- KLiSnS₂ in C2/m, #12, at 2 gigapascals: r²SCAN theoretical E_g 2.13 eV
- Ti₂Si in I4/mcm, #140: HSE06 theoretical E_g 0.00 eV
- Rb₂TiBr₄Cl₂ in I4/mmm, #139: HSE12s theoretical E_g 2.77 eV
- Ni9Cu2Ag in C2/m: HSEsol theoretical E_g 0.00 eV